Computed values

According to r2SCAN+rVV10, selenium-site arsenic (next to 3 Pt) in HfPtS$_2$Se$_2$ in P3m1 (1 in 8) (remark: doubtful: it includes the strain energy of another functional's geometry) has a substitution energy of 0.96 eV. According to HSE, germanium-site aluminum (site 4 of 8) in SnGe$_8$C in Cm (1 in 24) has a substitution energy of 0.37 eV. According to DFT-LDA, copper-site iron (site 1 of 4) in Mg$_3$ZrCu$_8$ in P3m1 (1 in 24) (remark: doubtful: it includes the strain energy of another functional's geometry) has a substitution energy of 1.08 eV. At the GGA-PBEsol level, La substituting for Ba in BaZn5 in Cmcm (1 in 4) shows a substitution energy of -0.30 eV. At the optB88-vdW level, oxygen-site nitrogen in BaCuO$_2$ in P4/mmm (1 in 16) (remark: doubtful: it includes the strain energy of another functional's geometry) shows a substitution energy of 4.23 eV. According to GGA-PBEsol, oxygen-site selenium in scheelite-type CaMoO$_4$ in I4$_1$/a (1 in 16) has a substitution energy of 4.46 eV. At the SOGGA level, nickel-site cobalt (6-fold site) in PuNi$_5$ in P6/mmm (1 in 30) (remark: doubtful: it includes the strain energy of another functional's geometry) shows a substitution energy of 0.12 eV. At the r²SCAN level, aluminum-site indium (site 1 of 3) in Pt$_2$NiAl$_3$ in R3m (1 in 12) shows a substitution energy of 1.15 eV. According to r2SCAN+rVV10, aluminum-site arsenic in pseudobrookite-type Al$_2$TiO$_5$ (1 in 12) has a substitution energy of 7.06 eV. At the PBEsol+D3(BJ) level, Cd substituting for Zn (site 5 of 5) in Mg2Zn5S7 in R3m (1 in 15) (remark: doubtful: it includes the strain energy of another functional's geometry) shows a substitution energy of 0.27 eV. At the GGA-PBEsol level, tellurium-site antimony (next to 3 Cd and 1 Zn) in Cd$_5$ZnTe$_6$ in I222 (1 in 12) shows a substitution energy of 1.26 eV. According to r²SCAN, arsenic-site bismuth in Ca$_2$Rh$_2$As in P-1 (1 in 6) has a substitution energy of 1.17 eV. According to HSE, cobalt-site rhodium in HfIrCoIn in F-43m (1 in 8) has a substitution energy of -1.13 eV. At the r²SCAN level, yttrium-site gadolinium (site 2 of 2) in hexagonal YInO$_3$ in P6$_3$cm (1 in 6) shows a substitution energy of 0.37 eV. At the GGA-PBEsol level, Lu replacing La in AlLa<sub>3</sub>MnS<sub>7</sub> in P6<sub>3</sub> (1 in 6) (remark: not the ground state) shows a substitution energy of 0.81 eV. At the HSE level, Se substituting for Si (site 1 of 2) in α-Si3N4 in P31c (1 in 12) (remark: doubtful: it includes the strain energy of another functional's geometry) shows a substitution energy of 8.37 eV.